Calculated properties

With r2SCAN+rVV10, we obtain for Cr2OSI2 (Pmm2, No. 25) (external pressure of 3 GPa) a largest single-site spin moment (m_max) of 3.082 Bohr magnetons.

Calculations on Mn4TiVO8 (P1) with PBE+U yield a largest single-site spin moment (m_max) of 4.600 Bohr magnetons.